DFT results

## Ba2ZrF8(001) slab (space group Pnma), outermost layer F, subsurface 2 F, from the bulk band edges
HSE06 results
ionization energy: 9.33 eV

## orthorhombic Zr2WO4(PO4)2, substitutional aluminum on the zirconium site
r2SCAN with HSE06 band edges results
remark: further charges may be stable
zero-phonon line energy E_ZPL for capture of an electron by the defect with charge 0: 3.47 eV
Franck–Condon relaxation energy on electron trapping by the 0 charge state: 1.44 eV
mean phonon energy of the q → q − 1 electron-capture transition with q = 0: 89 meV
lower bound on the Huang–Rhys factor S for electron capture in charge state 0: 16.3
classical NMP barrier (e⁻ capture, initial charge state 0): 0.71 eV
photoluminescence peak energy for radiative recombination of a conduction-band electron with the defect in charge state 0: 2.02 eV